DFT results

formula	space group	theory	net spin moment [Bohr magnetons per atom]
Ca2LaNbO6	P21, #4	r²SCAN	0.00
Mg2RuZn	F-43m, #216	r²SCAN	0.00
LiFeF4	Cmmm	r2SCAN+U	0.00
MnOF	Pnma	GGA-PBE	0.00